Crystal  Symmetry  System  Method  Volume [Å³ per atom]
ZrNbMoPd  F-43m  -  MACE-MPA-0 (machine-learned potential)  17.6
ordered AlAs₀.₅Sb₀.₅  #115  (001) biaxial strain, ε = -2.4%  rSCAN  25.4
S₃Sc₂  #15  -  HISS+SOC  21.2
AsN₃Y₄  #221  -  PET-OMat-S (machine-learned potential)  17.5
Co2Ni3Ag  P4/mmm  -0.75% biaxial strain in the (001) plane  EAM (force field)  12.2
Pd6CuAu2Zn3  Cmmm  at 10 GPa  PET-OMat-S (machine-learned potential)  14.2
Rb2CsTcO4  I-4  -  revPBE0  24.1
ordered Al₀.₂₅In₀.₇₅N  #215  -  PET-MAD-S 1.6 (machine-learned potential)  14.1